Task: estimate the ωB97X-D3(BJ) result for gaseous SiCl2(OH)⁺ (singlet, cation of: dichloro(hydroxo)silicon).
Answer: q_Hirshfeld(Si) 0.72 e, Hirshfeld atomic charge of each Cl 0.13 e and charge on the hydroxy group from Hirshfeld population analysis 0.03 e

Task: estimate the ωB97M-V//ωB97X-D3(BJ) result for the gas-phase dissociation Si(SiH3)Cl → Si(SiH3) + Cl (remark: not checked against measurements).
Answer: BDE(0 K) 4.40 eV

Q: What does ωB97M-V//ωB97X-D3(BJ) give for the gas-phase dissociation TeH(iPr)⁺ → TeH⁺ + iPr (remark: not checked against measurements)?
A: The ΔE_diss(0 K) is 2.99 eV.

Q: What does DFT-r2SCAN give for In on Al's site at the threading mixed (a+c) dislocation in hexagonal AlN (aluminium nitride) [P63mc] (b = 1/3⟨11-23⟩, line direction [0001], slip plane (1-100), lowest-energy core found, one defect every 10.0 Å along the line) (remark: this method missed its lab check in Si; may not be converged with the cell's size)?
A: The defect–dislocation binding energy for q = 0, positive for attraction is 1.53 eV.

Q: What does r2SCAN+rVV10 give for tetragonal (P42/nmc) ZrO2 with Be on 3.12% of the cation sites and compensating vacancies on 1.56% of the O sites (clamped to the polar phase's (111) plane at +2% biaxial strain, in its own lowest orientation, one quasi-random Zr31BeO63 cell) (remark: this method missed its lab check; the tetragonal cell is distorted, and is tetragonal only on average)?
A: The mean static relative permittivity at constant strain is 32.7, the strain-clamped static relative permittivity normal to the film, c axis at about 55° to the normal is 25.8, the lowest principal static dielectric constant at constant strain is 20.2, the intermediate principal static dielectric constant at constant strain is 30.8 and the largest principal static εr at constant strain is 47.2.

Task: estimate the r2SCAN + Landauer transport result for the sigma-17 [1-10] symmetric tilt boundary on (223) in face-centred cubic Cu (remark: this method missed its lab check).
Answer: specific resistance 0.138 fΩ m², electron reflection coefficient R (mean) 13.3 % and areal Landauer conductance 0.9683 ×10¹⁵ S/m²

Q: What does PBEsol on rescaled r2SCAN geometries give for a free-standing 0.9 nm thick (110) film of cubic W (wolfram) [Im-3m] ([1-1-1] transport, 4 ML slab, 300 K) (remark: not checked against measurements)?
A: The ballistic electrical conductance per unit width with a rigid -0.2 eV shift of the Fermi level is 15.9 G₀/nm, the ballistic electrical conductance per unit width with a rigid -0.1 eV shift of the Fermi level is 15.9 G₀/nm, the ballistic electrical conductance per unit width with a rigid +0.1 eV shift of the Fermi level is 16.6 G₀/nm and the ballistic electrical conductance per unit width with a rigid +0.2 eV shift of the Fermi level is 17.8 G₀/nm.

Q: What does r2SCAN+SOC + Boltzmann transport with a constant relaxation time give for orthorhombic YSn2 [Cmcm] (r2SCAN-relaxed structure, c < a < b) (remark: the same calculation in r2SCAN missed its lab check on Hall coefficients for a constant mean free path; the mean Hall coefficient's sign depends on the scattering that is assumed)?
A: The ordinary Hall coefficient for B ∥ a and ωcτ ≪ 1 at 295 K (RH < 0 for electrons) is -1.05 ×10⁻¹⁰ m³/C, the normal Hall coefficient at 295 K (low field along b, negative for n-type conduction) is -0.656 ×10⁻¹⁰ m³/C, the 295 K low-field ordinary Hall coefficient (B along c, electrons negative, holes positive) is -0.788 ×10⁻¹⁰ m³/C and the orientation-averaged normal Hall coefficient at 295 K (low field, negative for n-type conduction) is -0.832 ×10⁻¹⁰ m³/C.

Task: estimate the PBEsol ΔSCF on HSE06 geometries result for an O atom (bonded to 3 Al at 1.77 to 1.85 Å; 2.4 Å from the defect's centre; 3.7 Å into the amorphous Al2O3 from the interface) at an O vacancy (charge 0; 3.1 Å into the amorphous Al2O3 from the interface) in a stack of amorphous ZrO2 on amorphous Al2O3 (remark: atoms' shifts narrowly missed their lab check; one small model of the interface; includes a wider rearrangement of the stack).
Answer: O 1s chemical shift relative to the same atom in the absence of the defect 0.03 eV, O 1s core-level shift in the initial-state approximation, with respect to the same atom in the absence of the defect 0.22 eV and O 1s ΔBE, final-state part (with defect minus without, same atom) -0.19 eV

Q: What does r2SCAN+rVV10 give for the reaction I* + H* → HI(g) (recombinative desorption) at facing atoms of two dimer rows (Si-I and Ge-H) on otherwise H-passivated Si(001)-2×1 surface (2.36 nm² surface cell) (remark: a state with two lone dangling bonds may have a lower, spin-polarized form)?
A: The difference in zero-point energy between the separated products and the reactant state (products minus reactant) is -0.09 eV.

Task: estimate the HSE06 on r2SCAN geometries result for the 18 Ga atoms in amorphous InGaO_x (In/Ga = 3/1) (quenched, defect-free, sample ID 1) (remark: such values missed their lab check; a learned potential made the glass).
Answer: all-site mean magnitude of C_Q (eQV_zz/h) for ⁷¹Ga 18.2 MHz, mean absolute ⁷¹Ga C_Q of the 8 GaO4 sites 21.3 MHz and mean absolute ⁷¹Ga C_Q of the 10 GaO5 sites 15.7 MHz

Q: What does DFT-r2SCAN give for B2 YRh (crystal structure from r2SCAN)?
A: The Fermi velocity averaged over the Fermi surface is 6.36 ×10⁵ m/s.